Calculated properties

| crystal | symmetry | functional | result |
|---|---|---|---|
| LiTlGe₂Cl₆ | #15 | r2SCAN+rVV10 | electrons per atom (filled shells, Tl 6s) 2.0; band centre from the valence band top (filled shells, Tl 6s) -3.57 eV; electrons per atom (filled shells, Tl 6p) 0.7; electrons per atom (filled shells, Ge 4s) 1.8; band centre from the valence band top (filled shells, Ge 4s) -5.50 eV; electrons per atom (filled shells, Ge 4p) 1.6 |
| Ca₂Ni₁₆Zn | #160 | DFT (r2SCAN) | electrons per atom (filled shells, Ni 3d) 8.9; band centre from the Fermi level (filled shells, Ni 3d) -2.09 eV; electrons per atom (filled shells, Zn 3d) 10; band centre from the Fermi level (filled shells, Zn 3d) -7.46 eV |
| WRuB | C2/m | DFT (r2SCAN) | electrons per atom (filled shells, W 5d) 4.8; band centre from the Fermi level (filled shells, W 5d) -3.60 eV; electrons per atom (filled shells, Ru 4d) 7.1; band centre from the Fermi level (filled shells, Ru 4d) -3.51 eV; electrons per atom (filled shells, B 2p) 2.5; band centre from the Fermi level (filled shells, B 2p) -6.01 eV |
| Cs4GaBr7 | C2 | r2SCAN+rVV10 | electrons per atom (filled shells, Cs 5p) 6.0; band centre from the valence band top (filled shells, Cs 5p) -6.94 eV; electrons per atom (filled shells, Ga 4s) 1.0; band centre from the valence band top (filled shells, Ga 4s) -7.29 eV; electrons per atom (filled shells, Ga 4p) 1.6; electrons per atom (filled shells, Br 4p) 5.6 |
| Mn₂Co₄GaAl | #123 | DFT (r2SCAN) | electrons per atom (filled shells, Mn 3d) 5.7; band centre from the Fermi level (filled shells, Mn 3d) -2.14 eV; electrons per atom (filled shells, Co 3d) 8.0; band centre from the Fermi level (filled shells, Co 3d) -1.63 eV; electrons per atom (filled shells, Ga 4s) 1.2; band centre from the Fermi level (filled shells, Ga 4s) -7.43 eV |
| RuPd₄Al₅ | #123 | DFT (r2SCAN) | electrons per atom (filled shells, Ru 4d) 7.7; band centre from the Fermi level (filled shells, Ru 4d) -2.51 eV; electrons per atom (filled shells, Pd 4d) 9.4; band centre from the Fermi level (filled shells, Pd 4d) -4.12 eV; electrons per atom (filled shells, Al 3p) 2.1; band centre from the Fermi level (filled shells, Al 3p) -4.31 eV |
| KNaGdTaO₅ | #129 | DFT (r2SCAN) | electrons per atom (filled shells, Ta 5d) 2.5; band centre from the valence band top (filled shells, Ta 5d) -3.75 eV; electrons per atom (filled shells, O 2p) 5.0; band centre from the valence band top (filled shells, O 2p) -2.40 eV |
| Mn₄SnS₈ | #166 | DFT (r2SCAN) | electrons per atom (filled shells, Mn 3d) 5.2; band centre from the Fermi level (filled shells, Mn 3d) -3.83 eV; electrons per atom (filled shells, Sn 5s) 1.6; band centre from the Fermi level (filled shells, Sn 5s) -6.39 eV; electrons per atom (filled shells, Sn 5p) 1.7; electrons per atom (filled shells, S 3p) 4.7 |
| LaP₃O₉ | #20 | DFT (r2SCAN) | electrons per atom (filled shells, O 2p) 4.9; band centre from the valence band top (filled shells, O 2p) -2.90 eV |
| CoIrSb₂ | #164 | DFT (r2SCAN) | electrons per atom (filled shells, Co 3d) 8.0; band centre from the Fermi level (filled shells, Co 3d) -1.69 eV; electrons per atom (filled shells, Ir 5d) 8.2; band centre from the Fermi level (filled shells, Ir 5d) -3.15 eV; electrons per atom (filled shells, Sb 5s) 1.6; band centre from the Fermi level (filled shells, Sb 5s) -10.22 eV |
| ScNb₆Sn₆ | #191 | DFT (r2SCAN) | electrons per atom (filled shells, Sn 5p) 2.7; band centre from the Fermi level (filled shells, Sn 5p) -2.83 eV |
| Au₅Si₂Te₇ | #5 | r2SCAN+rVV10 | electrons per atom (filled shells, Au 5d) 9.7; band centre from the Fermi level (filled shells, Au 5d) -4.13 eV; electrons per atom (filled shells, Si 3p) 2.5; electrons per atom (filled shells, Te 5s) 1.8; band centre from the Fermi level (filled shells, Te 5s) -11.88 eV; electrons per atom (filled shells, Te 5p) 4.3 |
| K2Pb3Cl8 | C2/m | r2SCAN+rVV10 | electrons per atom (filled shells, K 3p) 6.0; band centre from the valence band top (filled shells, K 3p) -11.74 eV; electrons per atom (filled shells, Pb 6s) 2.0; band centre from the valence band top (filled shells, Pb 6s) -5.71 eV; electrons per atom (filled shells, Pb 6p) 1.2; electrons per atom (filled shells, Cl 3p) 5.6 |
| La4Al2O9 | P21/c | DFT (r2SCAN) | electrons per atom (filled shells, O 2p) 4.9; band centre from the valence band top (filled shells, O 2p) -1.33 eV |
| C6H4F3N | P212121 | r2SCAN+rVV10 | electrons per atom (filled shells, F 2p) 5.3; band centre from the valence band top (filled shells, F 2p) -6.57 eV |
| NiRhCu₂ | #99 | DFT (r2SCAN) | electrons per atom (filled shells, Ni 3d) 8.8; band centre from the Fermi level (filled shells, Ni 3d) -2.06 eV; electrons per atom (filled shells, Rh 4d) 8.3; band centre from the Fermi level (filled shells, Rh 4d) -2.98 eV; electrons per atom (filled shells, Cu 3d) 9.8; band centre from the Fermi level (filled shells, Cu 3d) -2.85 eV |
| ZnScInS3 | Cmcm | DFT (r2SCAN) | electrons per atom (filled shells, S 3p) 4.9; band centre from the valence band top (filled shells, S 3p) -2.93 eV |
| La6CmO12 | R-3 | DFT (r2SCAN) | electrons per atom (filled shells, La 5d) 1.1; band centre from the valence band top (filled shells, La 5d) -1.81 eV; electrons per atom (filled shells, La 4f) 0.2; band centre from the valence band top (filled shells, La 4f) -0.85 eV; electrons per atom (filled shells, Cm 6d) 1.5; band centre from the valence band top (filled shells, Cm 6d) -2.80 eV |
| C₁₂H₁₂ClFN₂O₃ | #2 | r2SCAN+rVV10 | electrons per atom (filled shells, C 2p) 2.6; band centre from the valence band top (filled shells, C 2p) -5.39 eV; electrons per atom (filled shells, H 1s) 0.7; band centre from the valence band top (filled shells, H 1s) -5.82 eV; electrons per atom (filled shells, O 2p) 4.5; band centre from the valence band top (filled shells, O 2p) -4.28 eV |
| Sc₇GaS₅ | #63 | DFT (r2SCAN) | electrons per atom (filled shells, Sc 3d) 1.9; band centre from the Fermi level (filled shells, Sc 3d) -2.87 eV; electrons per atom (filled shells, Ga 4s) 1.3; band centre from the Fermi level (filled shells, Ga 4s) -6.35 eV; electrons per atom (filled shells, Ga 4p) 2.8; band centre from the Fermi level (filled shells, Ga 4p) -1.78 eV |
| Na₂BiInTe₄ | #10 | r2SCAN+rVV10 | electrons per atom (filled shells, Bi 6s) 2.0; band centre from the valence band top (filled shells, Bi 6s) -10.28 eV; electrons per atom (filled shells, Bi 6p) 2.5; electrons per atom (filled shells, In 5s) 1.1; band centre from the valence band top (filled shells, In 5s) -5.45 eV; electrons per atom (filled shells, In 5p) 1.7 |
| C₁₂H₈O₃S | #2 | r2SCAN+rVV10 | electrons per atom (filled shells, S 3p) 1.7; band centre from the valence band top (filled shells, S 3p) -7.19 eV |
| InSn4Te5 | R-3m | r2SCAN+rVV10 | electrons per atom (filled shells, Te 5s) 1.8; band centre from the Fermi level (filled shells, Te 5s) -11.52 eV; electrons per atom (filled shells, Te 5p) 4.3; band centre from the Fermi level (filled shells, Te 5p) -3.06 eV |
| HfTi₅C₄ | #12 | DFT (r2SCAN) | electrons per atom (filled shells, Hf 5d) 3.0; electrons per atom (filled shells, Ti 3d) 2.7; band centre from the Fermi level (filled shells, Ti 3d) -2.32 eV; electrons per atom (filled shells, C 2p) 3.4; band centre from the Fermi level (filled shells, C 2p) -3.41 eV |
| BiMgTaO₅ | #14 | DFT (r2SCAN) | electrons per atom (filled shells, Bi 6s) 1.7; band centre from the valence band top (filled shells, Bi 6s) -7.74 eV; electrons per atom (filled shells, Bi 6p) 1.3; band centre from the valence band top (filled shells, Bi 6p) -3.29 eV; electrons per atom (filled shells, Ta 5d) 2.5; band centre from the valence band top (filled shells, Ta 5d) -3.33 eV |
| TlRhUSe₃ | #63 | r2SCAN+rVV10 | electrons per atom (filled shells, Tl 6s) 1.9; band centre from the Fermi level (filled shells, Tl 6s) -5.01 eV; electrons per atom (filled shells, Tl 6p) 1.0; electrons per atom (filled shells, Rh 4d) 8.1; band centre from the Fermi level (filled shells, Rh 4d) -2.40 eV; electrons per atom (filled shells, U 6d) 2.8 |
| Mg₃In₆Sn₂ | #1 | DFT (r2SCAN) | electrons per atom (filled shells, In 5s) 1.4; band centre from the Fermi level (filled shells, In 5s) -4.92 eV; electrons per atom (filled shells, In 5p) 2.1; band centre from the Fermi level (filled shells, In 5p) -3.13 eV; electrons per atom (filled shells, Sn 5s) 1.6; band centre from the Fermi level (filled shells, Sn 5s) -6.85 eV |
| YMg₇ | #225 | DFT (r2SCAN) | electrons per atom (filled shells, Y 4d) 3.1; band centre from the Fermi level (filled shells, Y 4d) -1.02 eV |
| Li₄ZrS₄ | #12 | DFT (r2SCAN) | electrons per atom (filled shells, Zr 4d) 2.6; electrons per atom (filled shells, S 3p) 5.1; band centre from the valence band top (filled shells, S 3p) -1.96 eV |
| Co₆ZnAl₅ | #65 | DFT (r2SCAN) | electrons per atom (filled shells, Co 3d) 8.1; band centre from the Fermi level (filled shells, Co 3d) -1.83 eV; electrons per atom (filled shells, Zn 3d) 9.9; band centre from the Fermi level (filled shells, Zn 3d) -7.35 eV; electrons per atom (filled shells, Al 3p) 2.4; band centre from the Fermi level (filled shells, Al 3p) -4.34 eV |
| C₆H₆BFO₂ | #14 | r2SCAN+rVV10 | electrons per atom (filled shells, O 2p) 4.9; band centre from the valence band top (filled shells, O 2p) -4.34 eV; electrons per atom (filled shells, F 2p) 5.3; band centre from the valence band top (filled shells, F 2p) -5.48 eV |
| MgMnInS₄ | #74 | DFT (r2SCAN) | electrons per atom (filled shells, Mn 3d) 5.2; band centre from the Fermi level (filled shells, Mn 3d) -3.53 eV; electrons per atom (filled shells, In 5s) 0.9; band centre from the Fermi level (filled shells, In 5s) -6.99 eV; electrons per atom (filled shells, In 5p) 1.6; electrons per atom (filled shells, S 3p) 4.9 |